| Compound | Symmetry | System | Theory | Remark | Specific surface energy [J/m^2] |
|---|---|---|---|---|---|
| Li2ThN2 | P-3m1 | (01-12) surface | DFT-r2SCAN | - | 0.99 |
| Pb2Rh2K(001) surface | I4/mmm | - | DFT-PBE | - | 0.26 |
| Ga2NbMg2B4(0001) surface | P-3m1 | - | DFT-r2SCAN | - | 1.00 |
| V2CP MAX phase | P63/mmc | (10-12) surface | r2SCAN+rVV10 | - | 2.66 |
| Ag2BaGe2(112) surface | I4/mmm | - | DFT-r2SCAN | - | 0.68 |
| Heusler Au2ZrIn | Fm-3m | (110) surface | DFT-r2SCAN | - | 1.14 |
| AlB2-type Al2Th(10-12) surface | - | - | DFT-PBE | - | 1.47 |
| ReLiN2(0001) surface | P63/mmc | alternative slab cut | DFT-r2SCAN | may be polar | 2.66 |
| LaCe | P4/nmm | (001) surface | DFT-PBE | - | 0.63 |
| Ca3Si4(121) surface | Immm | - | DFT-r2SCAN | - | 0.62 |
| Sn2Rb2O3(01-15) surface | R-3m | - | vdW-DF-cx | - | 0.50 |
| Ga2Th(001) surface | P4/nmm | - | DFT-PBE | - | 1.33 |
| NiCuBe6 | P-6m2 | (11-20) surface, no spin | DFT-PBE | - | 2.08 |
| BYNO (Ba2YNbO6) | Fm-3m | (100) slab, alternative slab cut | DFT-r2SCAN | - | 1.29 |
| Rh3YB2(10-10) surface | P6/mmm | - | r2SCAN+rVV10 | - | 2.45 |
| beta-PtO2 | Pnnm | (110) surface | DFT-r2SCAN | - | 1.48 |
| SnAuY(0001) surface | P63mc | - | r2SCAN+rVV10 | - | 1.52 |
| BaNiGa3 | I4mm | (112) surface, no spin | DFT-r2SCAN | - | 0.73 |
| Ba2Ni2Ga3Al | Cm | (001) surface, no spin | DFT-r2SCAN | - | 0.89 |
| Zr11Te8(101) surface | P2/m | - | r2SCAN+rVV10 | - | 0.89 |
| Sn2Au4K(100) surface | I4/mcm | - | DFT-PBE | - | 0.32 |
| YbCs2I4(110) surface | I4/mmm | - | r2SCAN+rVV10 | may be polar | 0.40 |
| Ga2Zr(111) surface | P4/nmm | - | DFT-r2SCAN | - | 1.03 |
| BeSrSi(10-11) surface | P63/mmc | - | DFT-r2SCAN | - | 1.08 |
| PdCaSrO3(001) surface | Imm2 | - | r2SCAN+rVV10 | - | 1.01 |
| KNi4Se2 | Cmmm | (010) surface, another cut | DFT-PBE | - | 0.49 |
| IrLa2Ge2(001) surface | C2/m | - | r2SCAN+rVV10 | - | 1.01 |
| Ni2LiP2(103) surface | I4/mmm | spin-unpolarized | DFT-PBE | - | 0.84 |
| copper thiocyanate (CuSCN) | P63mc | (11-20) slab | r2SCAN+rVV10 | - | 0.21 |
| Ir2NiYB2(001) surface | Cmmm | spin-unpolarized | DFT-r2SCAN | - | 2.00 |
| tetragonal WSi2 | I4/mmm | (101) surface | DFT-r2SCAN | - | 2.27 |
| CoY2(100) surface | I4/mcm | - | DFT-r2SCAN | - | 0.92 |